DFT results

We ran HSE06 on YHfPdCu in F-43m and found that its computed band gap is 0.00 eV. When Sn9C in R3m is calculated with r2SCAN+rVV10+SOC, the computed band gap is 0.00 eV. We ran HSE06 on ordered AlP0.6Sb0.4 in R3m (with the lattice vectors of Ga5P3Sb2) and found that its computed band gap is 0.77 eV. When Hf4SSe7 in P3m1 is calculated with HSE06+D3(BJ), the computed band gap is 1.17 eV. When ordered SnS1.5Se0.5 in P-1 (+0.8% isotropic strain within the (100) plane) is calculated with r2SCAN+D3(BJ)-ATM, the computed band gap is 1.12 eV. When La2Al3Ga in Pmm2 (on the lattice of La2Al3Si) is calculated with r2SCAN+D3(BJ), the computed band gap is 0.00 eV. When Ba2SrIn2O6 in C2/m is calculated with r2SCAN, the computed band gap is 2.14 eV. When SrAg2Al2 in I4/mmm is calculated with HSE06, the computed band gap is 0.00 eV. When RaCaSe2 in R-3m is calculated with optB88-vdW, the computed band gap is 1.93 eV. When Sc2GaN3 in P-3m1 (-0.5% isotropic strain within the (0001) plane) is calculated with PBEsol, the computed band gap is 0.72 eV. We ran PBEsol on Al3BP3As in Pmm2 (+1% isotropic strain within the (001) plane) and found that its computed band gap is 0.57 eV. When Ti6Al2O in P-3m1 (with the lattice vectors of Ti6In2O) is calculated with HSE06, the computed band gap is 0.00 eV. When ordered Hg0.75Zn0.25S0.25Te0.75 in R3m is calculated with GW (G0W0 from HSE06), the computed band gap is 0.59 eV. When ordered Sr2Ir2Al0.5Ga0.5Si in I4mm is calculated with HISS, the computed band gap is 0.00 eV. We ran HSE06 on In2SnI4 in C2/m (at 2 GPa) and found that its computed band gap is 0.84 eV. When Ag2PbSiTe4 in I-42m (on the lattice of Ag2CdSiTe4) is calculated with HSE06, the computed band gap is 0.68 eV. When SrCa2PbTe3Se in Pm is calculated with evGW@r2SCAN, the computed band gap is 3.11 eV. We ran r2SCAN0 on Cs2InScS4 in P-3m1 (with the lattice vectors of Rb2InScS4) and found that its computed band gap is 3.76 eV. We ran r2SCAN on Hf2PdIr in Fm-3m (on the lattice of Hf2MnIr) and found that its computed band gap is 0.00 eV. We ran HSEsol on InNiSb in F-43m and found that its computed band gap is 0.00 eV. We ran DD-RSH-CAM on ordered MgGeAs0.5P1.5 in C2 and found that its computed band gap is 2.10 eV. When Sr2LaCu in P4mm is calculated with LDA, the computed band gap is 0.00 eV. When Zn2AlBiO6 in R3 is calculated with LDA, the computed band gap is 0.98 eV. When Ga2PbBr6 in R3 (-1.5% isotropic strain within the (0001) plane) is calculated with HSE06+D3, the computed band gap is 3.50 eV.